GaScO3 [R3c]; MACE-MPA-0 (machine-learned potential); C44 70.51 GPa; VRH Poisson's ratio 0.306; polycrystalline longitudinal sound velocity 7.383 km s⁻¹; polycrystalline transverse sound velocity 3.904 km s⁻¹; ΘD (elastic) 585.0 K
LaRhGa4Ge2 [P4/mmm, No. 123]; HSE06; C44 39.18 GPa; polycrystalline longitudinal sound velocity 4.257 km s⁻¹
SrIrCoSi2 [I-4m2]; SevenNet-0 (machine-learned potential); C44 39.08 GPa; VRH Poisson's ratio 0.317; polycrystalline longitudinal sound velocity 4.260 km s⁻¹; polycrystalline transverse sound velocity 2.203 km s⁻¹; ΘD (elastic) 282.2 K
FeCoPd4 [P4/mmm, No. 123]; PET-OMat-S (machine-learned potential); C44 89.97 GPa; VRH Poisson's ratio 0.296; polycrystalline longitudinal sound velocity 4.625 km s⁻¹; polycrystalline transverse sound velocity 2.489 km s⁻¹; ΘD (elastic) 342.0 K
SrPdAs [Cmcm, No. 63]; SevenNet-0 (machine-learned potential); C44 18.24 GPa; VRH Poisson's ratio 0.346; polycrystalline longitudinal sound velocity 3.799 km s⁻¹; polycrystalline transverse sound velocity 1.843 km s⁻¹; ΘD (elastic) 213.4 K
lead sulphide [P6_3/mmc, No. 194]; PBEsol; C44 40.57 GPa; VRH Poisson's ratio 0.302; polycrystalline longitudinal sound velocity 3.494 km s⁻¹; polycrystalline transverse sound velocity 1.861 km s⁻¹; ΘD (elastic) 208.9 K; vs expt.: PbS (Fm-3m): Debye temperature 227 K (200 K, calorimetric); PbS (NaCl type, Fm-3m): longitudinal speed of sound 3460 m/s, transverse speed of sound 1910 m/s; PbS (rock salt, Fm-3m): Poisson's ratio 0.28 (ultrasonic sound velocity)
Cd2SnS2Se [P3m1, No. 156]; PET-OMat-S (machine-learned potential); C44 25.65 GPa; VRH Poisson's ratio 0.315; polycrystalline longitudinal sound velocity 3.936 km s⁻¹; polycrystalline transverse sound velocity 2.045 km s⁻¹; ΘD (elastic) 238.9 K
HfTi3C3N [R3m]; PET-OMAD-S (machine-learned potential); C44 193.2 GPa; VRH Poisson's ratio 0.208